First-principles data

Crystal; Symmetry; Case; Functional; Remark; Transition level ε(+2/+1) measured from the VBM [eV]; Transition level ε(+2/+1) measured down from the CBM [eV]
α-Al2O3; R-3c; Au on Al's site, net spin 0 μB at charge +2 and 1 μB at charge +1; DFT (r2SCAN); this method missed its lab check; 1.19; 5.96